First-principles data

Task: estimate the Boltzmann equation in PET-MAD, on a structure that the potential relaxed and DFT didn't result for Cu2GaAlSe4 in I-4 (temperature: 300).
Answer: average κL at room temperature (MLIP, BTE) 5.33 W/(m·K), lattice thermal conductivity along the most conductive direction at room temperature from the Boltzmann transport equation with a machine-learned potential 5.68 W/(m·K), lowest directional lattice thermal conductivity at room temperature from the Boltzmann transport equation with a machine-learning interatomic potential 5.16 W/(m·K), max/min LTC anisotropy at room temperature (MLIP-BTE) 1.10, mean phonon thermal conductivity κph at room temperature for isotopically pure material (Boltzmann transport, machine-learned force field) 5.37 W/(m·K) and MLIP-predicted mean relative line width of the phonon modes at room temperature from the Peierls-Boltzmann equation 2.03 %

Q: What does Boltzmann equation in PET-MAD, on a structure that the potential relaxed and DFT didn't give for SrThHf₂O₇ (strontium thorium hafnium oxide) in Imma (temperature: 300)?
A: The average κL at room temperature (MLIP, BTE) is 3.00 W/(m·K), the lattice thermal conductivity along the most conductive direction at room temperature from the Boltzmann transport equation with a machine-learned potential is 3.36 W/(m·K), the lowest directional lattice thermal conductivity at room temperature from the Boltzmann transport equation with a machine-learning interatomic potential is 2.77 W/(m·K), the max/min LTC anisotropy at room temperature (MLIP-BTE) is 1.21, the mean phonon thermal conductivity κph at room temperature for isotopically pure material (Boltzmann transport, machine-learned force field) is 3.01 W/(m·K) and the MLIP-predicted mean relative line width of the phonon modes at room temperature from the Peierls-Boltzmann equation is 3.80 %.

Q: What does Boltzmann equation in PET-OMat, on a structure that the potential relaxed and DFT didn't give for Mg₃NiO₄ (magnesium nickel oxide) in Pm-3m (temperature: 300)?
A: The average κL at room temperature (MLIP, BTE) is 26.98 W/(m·K), the lattice thermal conductivity along the most conductive direction at room temperature from the Boltzmann transport equation with a machine-learned potential is 26.98 W/(m·K), the lowest directional lattice thermal conductivity at room temperature from the Boltzmann transport equation with a machine-learning interatomic potential is 26.98 W/(m·K), the max/min LTC anisotropy at room temperature (MLIP-BTE) is 1.00, the mean phonon thermal conductivity κph at room temperature for isotopically pure material (Boltzmann transport, machine-learned force field) is 28.18 W/(m·K) and the MLIP-predicted mean relative line width of the phonon modes at room temperature from the Peierls-Boltzmann equation is 1.22 %.

Q: What does Boltzmann equation in PET-MAD, on a structure that the potential relaxed and DFT didn't give for Be₂Ge₃O₈ in C2/m (temperature: 300)?
A: The average κL at room temperature (MLIP, BTE) is 34.90 W/(m·K), the lattice thermal conductivity along the most conductive direction at room temperature from the Boltzmann transport equation with a machine-learned potential is 48.80 W/(m·K), the lowest directional lattice thermal conductivity at room temperature from the Boltzmann transport equation with a machine-learning interatomic potential is 22.45 W/(m·K), the max/min LTC anisotropy at room temperature (MLIP-BTE) is 2.17, the mean phonon thermal conductivity κph at room temperature for isotopically pure material (Boltzmann transport, machine-learned force field) is 36.62 W/(m·K) and the MLIP-predicted mean relative line width of the phonon modes at room temperature from the Peierls-Boltzmann equation is 0.80 %.

Q: What does Boltzmann equation in PET-MAD, on a structure that the potential relaxed and DFT didn't give for Cu₂MgTiSe₄ (copper magnesium titanium selenide) in P-42m (temperature: 300)?
A: The average κL at room temperature (MLIP, BTE) is 5.36 W/(m·K), the lattice thermal conductivity along the most conductive direction at room temperature from the Boltzmann transport equation with a machine-learned potential is 5.52 W/(m·K), the lowest directional lattice thermal conductivity at room temperature from the Boltzmann transport equation with a machine-learning interatomic potential is 5.03 W/(m·K), the max/min LTC anisotropy at room temperature (MLIP-BTE) is 1.10, the mean phonon thermal conductivity κph at room temperature for isotopically pure material (Boltzmann transport, machine-learned force field) is 5.46 W/(m·K) and the MLIP-predicted mean relative line width of the phonon modes at room temperature from the Peierls-Boltzmann equation is 1.78 %.

Task: estimate the Boltzmann equation in PET-MAD, on a structure that the potential relaxed and DFT didn't result for HfSnSe4 in P4122 (temperature: 300).
Answer: average κL at room temperature (MLIP, BTE) 2.30 W/(m·K), lattice thermal conductivity along the most conductive direction at room temperature from the Boltzmann transport equation with a machine-learned potential 2.77 W/(m·K), lowest directional lattice thermal conductivity at room temperature from the Boltzmann transport equation with a machine-learning interatomic potential 2.06 W/(m·K), max/min LTC anisotropy at room temperature (MLIP-BTE) 1.34, mean phonon thermal conductivity κph at room temperature for isotopically pure material (Boltzmann transport, machine-learned force field) 2.31 W/(m·K) and MLIP-predicted mean relative line width of the phonon modes at room temperature from the Peierls-Boltzmann equation 3.10 %

Q: What does Boltzmann equation in PET-MAD, on a structure that the potential relaxed and DFT didn't give for BeGeB₂₂As₂₄ in P-42m (temperature: 300)?
A: The average κL at room temperature (MLIP, BTE) is 238.85 W/(m·K), the mean phonon thermal conductivity κph at room temperature for isotopically pure material (Boltzmann transport, machine-learned force field) is 261.35 W/(m·K), the MLIP-predicted mean relative line width of the phonon modes at room temperature from the Peierls-Boltzmann equation is 0.05 %, the wave-like tunneling fraction of κL at room temperature from the Boltzmann transport equation with a machine learning potential is 0.45 %, the 4ph share of the total scattering rate of heat-carrying phonons at room temperature (phonon BTE with an ML potential) is 19.1 % and the Λ at κ_cum/κL = 0.5 (MLP-based phonon BTE, 300 K) is 424.2 nm.

Q: What does Boltzmann equation in PET-MAD, on a structure that the potential relaxed and DFT didn't give for La₂WO₆ (lanthanum tungsten oxide) in C2/c (temperature: 300)?
A: The average κL at room temperature (MLIP, BTE) is 2.06 W/(m·K), the lattice thermal conductivity along the most conductive direction at room temperature from the Boltzmann transport equation with a machine-learned potential is 2.46 W/(m·K), the lowest directional lattice thermal conductivity at room temperature from the Boltzmann transport equation with a machine-learning interatomic potential is 1.81 W/(m·K), the max/min LTC anisotropy at room temperature (MLIP-BTE) is 1.36, the mean phonon thermal conductivity κph at room temperature for isotopically pure material (Boltzmann transport, machine-learned force field) is 2.06 W/(m·K) and the MLIP-predicted mean relative line width of the phonon modes at room temperature from the Peierls-Boltzmann equation is 2.57 %.

Task: estimate the Boltzmann equation in PET-MAD, on a structure that the potential relaxed and DFT didn't result for ScAlTiO₅ (scandium aluminum titanium oxide) in Pnma (temperature: 300).
Answer: average κL at room temperature (MLIP, BTE) 8.17 W/(m·K), lattice thermal conductivity along the most conductive direction at room temperature from the Boltzmann transport equation with a machine-learned potential 9.60 W/(m·K), lowest directional lattice thermal conductivity at room temperature from the Boltzmann transport equation with a machine-learning interatomic potential 7.38 W/(m·K), max/min LTC anisotropy at room temperature (MLIP-BTE) 1.30, mean phonon thermal conductivity κph at room temperature for isotopically pure material (Boltzmann transport, machine-learned force field) 8.18 W/(m·K) and MLIP-predicted mean relative line width of the phonon modes at room temperature from the Peierls-Boltzmann equation 2.40 %

Task: estimate the Boltzmann equation in PET-MAD, on a structure that the potential relaxed and DFT didn't result for Mg₄Zn₅V₆O₂₄ (magnesium zinc vanadium oxide) in I-4 (temperature: 300).
Answer: average κL at room temperature (MLIP, BTE) 1.28 W/(m·K), lattice thermal conductivity along the most conductive direction at room temperature from the Boltzmann transport equation with a machine-learned potential 1.45 W/(m·K), lowest directional lattice thermal conductivity at room temperature from the Boltzmann transport equation with a machine-learning interatomic potential 0.93 W/(m·K), max/min LTC anisotropy at room temperature (MLIP-BTE) 1.56, mean phonon thermal conductivity κph at room temperature for isotopically pure material (Boltzmann transport, machine-learned force field) 1.28 W/(m·K) and MLIP-predicted mean relative line width of the phonon modes at room temperature from the Peierls-Boltzmann equation 5.58 %

Q: What does Boltzmann equation in PET-MAD, on a structure that the potential relaxed and DFT didn't give for ordered Mg₀.₅Hg₀.₂₅Cd₀.₂₅S in Amm2 (temperature: 300)?
A: The average κL at room temperature (MLIP, BTE) is 3.93 W/(m·K), the lattice thermal conductivity along the most conductive direction at room temperature from the Boltzmann transport equation with a machine-learned potential is 4.88 W/(m·K), the lowest directional lattice thermal conductivity at room temperature from the Boltzmann transport equation with a machine-learning interatomic potential is 2.58 W/(m·K), the max/min LTC anisotropy at room temperature (MLIP-BTE) is 1.90, the mean phonon thermal conductivity κph at room temperature for isotopically pure material (Boltzmann transport, machine-learned force field) is 4.02 W/(m·K) and the MLIP-predicted mean relative line width of the phonon modes at room temperature from the Peierls-Boltzmann equation is 2.40 %.

Q: What does Boltzmann equation in PET-MAD, on a structure that the potential relaxed and DFT didn't give for Li₃Nb₄Ru₃RhSn₄ in P-43m (temperature: 300)?
A: The average κL at room temperature (MLIP, BTE) is 5.76 W/(m·K), the lattice thermal conductivity along the most conductive direction at room temperature from the Boltzmann transport equation with a machine-learned potential is 5.76 W/(m·K), the lowest directional lattice thermal conductivity at room temperature from the Boltzmann transport equation with a machine-learning interatomic potential is 5.76 W/(m·K), the max/min LTC anisotropy at room temperature (MLIP-BTE) is 1.00, the mean phonon thermal conductivity κph at room temperature for isotopically pure material (Boltzmann transport, machine-learned force field) is 5.88 W/(m·K) and the MLIP-predicted mean relative line width of the phonon modes at room temperature from the Peierls-Boltzmann equation is 0.81 %.

Q: What does Boltzmann equation in PET-MAD, on a structure that the potential relaxed and DFT didn't give for LaBeB3O7 in Pc (temperature: 300)?
A: The average κL at room temperature (MLIP, BTE) is 9.49 W/(m·K), the lattice thermal conductivity along the most conductive direction at room temperature from the Boltzmann transport equation with a machine-learned potential is 11.02 W/(m·K), the lowest directional lattice thermal conductivity at room temperature from the Boltzmann transport equation with a machine-learning interatomic potential is 7.48 W/(m·K), the max/min LTC anisotropy at room temperature (MLIP-BTE) is 1.47, the mean phonon thermal conductivity κph at room temperature for isotopically pure material (Boltzmann transport, machine-learned force field) is 9.57 W/(m·K) and the MLIP-predicted mean relative line width of the phonon modes at room temperature from the Peierls-Boltzmann equation is 0.79 %.

Task: estimate the Boltzmann equation in PET-MAD, on a structure that the potential relaxed and DFT didn't result for PtSiS in Pmn2₁ (temperature: 300).
Answer: average κL at room temperature (MLIP, BTE) 30.41 W/(m·K), lattice thermal conductivity along the most conductive direction at room temperature from the Boltzmann transport equation with a machine-learned potential 36.37 W/(m·K), lowest directional lattice thermal conductivity at room temperature from the Boltzmann transport equation with a machine-learning interatomic potential 20.38 W/(m·K), max/min LTC anisotropy at room temperature (MLIP-BTE) 1.78, mean phonon thermal conductivity κph at room temperature for isotopically pure material (Boltzmann transport, machine-learned force field) 30.99 W/(m·K) and MLIP-predicted mean relative line width of the phonon modes at room temperature from the Peierls-Boltzmann equation 0.38 %

Task: estimate the Boltzmann equation in PET-MAD, on a structure that the potential relaxed and DFT didn't result for Cs₂HfO₃ (cesium hafnium oxide) in Cmcm (temperature: 300).
Answer: average κL at room temperature (MLIP, BTE) 1.36 W/(m·K), lattice thermal conductivity along the most conductive direction at room temperature from the Boltzmann transport equation with a machine-learned potential 2.60 W/(m·K), lowest directional lattice thermal conductivity at room temperature from the Boltzmann transport equation with a machine-learning interatomic potential 0.71 W/(m·K), max/min LTC anisotropy at room temperature (MLIP-BTE) 3.68, mean phonon thermal conductivity κph at room temperature for isotopically pure material (Boltzmann transport, machine-learned force field) 1.36 W/(m·K) and MLIP-predicted mean relative line width of the phonon modes at room temperature from the Peierls-Boltzmann equation 5.50 %

Q: What does Boltzmann equation in PET-MAD, on a structure that the potential relaxed and DFT didn't give for LiGa3SnP4 in P3m1 (temperature: 300)?
A: The average κL at room temperature (MLIP, BTE) is 4.11 W/(m·K), the lattice thermal conductivity along the most conductive direction at room temperature from the Boltzmann transport equation with a machine-learned potential is 5.77 W/(m·K), the lowest directional lattice thermal conductivity at room temperature from the Boltzmann transport equation with a machine-learning interatomic potential is 0.78 W/(m·K), the max/min LTC anisotropy at room temperature (MLIP-BTE) is 7.35, the mean phonon thermal conductivity κph at room temperature for isotopically pure material (Boltzmann transport, machine-learned force field) is 4.17 W/(m·K) and the MLIP-predicted mean relative line width of the phonon modes at room temperature from the Peierls-Boltzmann equation is 4.21 %.